Simulation summary

An O atom (bonded to 3 Ga; 3.39 Å from the defect) at an O vacancy (charge 0; the missing O was bonded to 1 In, 1 Ga and 1 Zn; nearest metals In at 1.5 Å, Zn at 1.7 Å, Ga at 2.7 Å, Zn at 2.9 Å and Zn at 3.5 Å) in low-density a-InGaZnO4 (ρ = 4.75 g/cm³) was studied in HSE06 on r²SCAN geometries (remark: such values missed their lab check; a learned potential made the glass; includes a lasting rearrangement of the glass), where its ¹⁷O NMR quadrupolar coupling parameter C_Q equals 3.18 MHz.